Simulation summary

formula & space group & case & theory & remark & result \\
\hline
BaSrPdAg$_3$Ga$_4$ & No. 24 & uniaxial strain ∥ [001]: +4.5% & r2SCAN+D3(BJ)-ATM & - & mean density of states in a window of roughly ±0.4 eV centred on E$_F$ 0.502 states/eV per atom \\
FeSb2O6 & P-31m & P-31m order with 67% unlike pairs & LDA & - & mean density of states in a window of roughly ±0.4 eV centred on E$_F$ 0.426 states/eV per atom; spin polarization around the Fermi energy -95.95 %; maximum site-projected spin moment 3.640 μ_B \\
Ag$_2$SbGaTe$_4$ & No. 42 & - & r²SCAN & - & mean density of states in a window of roughly ±0.4 eV centred on E$_F$ 0.148 states/eV per atom \\
In3AsSb2 & P-3m1 & - & OFR2 & - & mean density of states in a window of roughly ±0.4 eV centred on E$_F$ 0.532 states/eV per atom \\
MoSn$_3$S$_7$Te & No. 156 & - & rev-vdW-DF2 & - & mean density of states in a window of roughly ±0.4 eV centred on E$_F$ 0.423 states/eV per atom \\
K2VBr6 & Fm-3m & no spin & GGA-PBEsol & - & mean density of states in a window of roughly ±0.4 eV centred on E$_F$ 0.804 states/eV per atom; energy relative to the ferromagnetically initialized configuration 213.1 meV per V atom \\
Ir2Pb5 & C2/c & - & GGA-PBEsol & - & mean density of states in a window of roughly ±0.4 eV centred on E$_F$ 0.532 states/eV per atom; Voigt–Reuss–Hill shear modulus 23.55 GPa; aggregate Young's modulus Y (VRH) 64.73 GPa; Poisson's ratio (Voigt–Reuss–Hill average) 0.374; polycrystalline longitudinal sound velocity 2.893 km s⁻¹; polycrystalline shear wave velocity 1.296 km s⁻¹ \\
V$_4$CuTe$_8$ & No. 216 & - & LDA & - & mean density of states in a window of roughly ±0.4 eV centred on E$_F$ 0.699 states/eV per atom; spin polarization around the Fermi energy 30.37 %; maximum site-projected spin moment 1.385 μ_B \\
MoFe$_3$B$_4$ & No. 9 & - & r²SCAN & - & mean density of states in a window of roughly ±0.4 eV centred on E$_F$ 0.516 states/eV per atom; spin polarization around the Fermi energy -31.61 %; maximum site-projected spin moment 2.421 μ_B; ΔE relative to the Pm configuration 43.82 meV atom⁻¹ \\
Mn3FeCo2Ni6 & Pmm2 & - & HSE & - & mean density of states in a window of roughly ±0.4 eV centred on E$_F$ 0.352 states/eV per atom; spin polarization around the Fermi energy -49.09 %; maximum site-projected spin moment 3.740 μ_B \\
Bi$_6$Se$_5$ & No. 12 & - & r²SCAN & - & mean density of states in a window of roughly ±0.4 eV centred on E$_F$ 0.418 states/eV per atom \\
MnRh$_5$Ga$_6$ & No. 71 & at the lattice parameters of MnCo$_5$Ga$_6$ & HSE03 & - & mean density of states in a window of roughly ±0.4 eV centred on E$_F$ 0.171 states/eV per atom \\
Ti$_4$CdC$_3$ & No. 194 & - & r²SCAN & - & mean density of states in a window of roughly ±0.4 eV centred on E$_F$ 0.344 states/eV per atom \\
YRu$_3$AlSn & No. 194 & - & r²SCAN & - & mean density of states in a window of roughly ±0.4 eV centred on E$_F$ 1.046 states/eV per atom; ΔE relative to the P$\bar{6}$m2 configuration 21.77 meV atom⁻¹ \\
LiMgPdSn & P4222 & - & WC & - & mean density of states in a window of roughly ±0.4 eV centred on E$_F$ 0.290 states/eV per atom \\
Fe$_{10}$Si & No. 12 & alternating spin-up and spin-down (010) planes & GGA-PBEsol & doubtful: the cells may differ in a second way, such as a distortion that only some of them made, so their differences needn't come from the stated change & mean density of states in a window of roughly ±0.4 eV centred on E$_F$ 1.338 states/eV per atom; maximum site-projected spin moment 1.488 μ_B; energy relative to the ferromagnetically initialized state 56.03 meV per Fe atom \\